Computed values

With r2SCAN molecular dynamics, we obtain for one impact of a neutral 25 eV Ar atom on Br-passivated 2×1 Si(100) surface with each dimer atom capped by a single Br (incident along the normal, aimed at a point 0.1 Å from the highest atom, which is Br, on a line that passes 0.10 Å from Br 2.1 Å above the top and 0.70 Å from Si at the top, slab at 0 K, depths below the host's highest atom, negative above it) (remark: one trajectory, not a mean) a projectile depth in the 1.2 fs snapshot of -5.97 angstrom, a projectile depth in the 7.1 fs snapshot of -5.32 angstrom, a projectile depth in the 13 fs snapshot of -4.67 angstrom, a projectile depth in the 19.2 fs snapshot of -4.03 angstrom, a projectile depth in the 26.8 fs snapshot of -3.50 angstrom and a projectile depth in the 33.9 fs snapshot of -3.56 angstrom.
With r2SCAN molecular dynamics, we obtain for one impact of a neutral 4 eV Xe atom on bare Pt(111) (incident at 45° from the normal, on a line that passes 0.94 Å from Pt at the top and 1.90 Å from Pt at the top, slab at 0 K, depths below the host's highest atom, negative above it) (remark: one trajectory, not a mean) a projectile depth in the 1.3 fs snapshot of -4.24 angstrom, a projectile depth in the 27.2 fs snapshot of -3.79 angstrom, a projectile depth in the 53.6 fs snapshot of -3.33 angstrom, a projectile depth in the 80.1 fs snapshot of -2.86 angstrom, a projectile depth in the 107.3 fs snapshot of -2.42 angstrom and a projectile depth in the 125.1 fs snapshot of -2.21 angstrom.
With r2SCAN molecular dynamics, we obtain for one impact of a neutral 8 eV He atom on bare W(100) (incident along the normal, on a line that passes 1.21 Å from W at the top and 1.58 Å from W at the top, slab at 0 K, depths below the host's highest atom, negative above it) (remark: one trajectory, not a mean) a projectile depth in the 24.3 fs snapshot of -0.64 angstrom, a projectile depth in the 28.8 fs snapshot of -1.14 angstrom, a projectile depth in the 32.7 fs snapshot of -1.67 angstrom, a projectile depth in the 36.3 fs snapshot of -2.20 angstrom, a projectile depth in the 43.4 fs snapshot of -3.28 angstrom and a projectile depth in the 47 fs snapshot of -3.82 angstrom.